Computed values

| Crystal | Space group | Functional | Density of states within about 0.4 eV of the Fermi energy [states/eV per atom] | ΔH_mix relative to Ru3Zn2Si (Cmmm) and Ru3Zn2Ge (Cmmm) [meV/atom] |
|---|---|---|---|---|
| ordered Ru3Zn2Si0.5Ge0.5 | C2/m | HSEsol | 0.703 | 1.929 |